DFT results

clean (010) face of orthorhombic NiSi (Pnma, shortest axis b), surface Si atom (bonded to 4 Ni and Si, and to F of the adsorbate; 0.1 Å above the adsorbate-free surface's top heavy atom; one of 3 alike) beside reacted ClF3 (split into Cl (on Si) and 3 × F (on Si)), surface coverage 0.89 nm⁻² | r2SCAN on r2SCAN+rVV10 geometries (remark: the thin slab distorts; the surface is metastable, as it has a lower form; other products may be lower) | ground-state Bader charge of Si 1.08 e | Bader charge on Si in the core-hole state, including the charge of the hole 0.43 e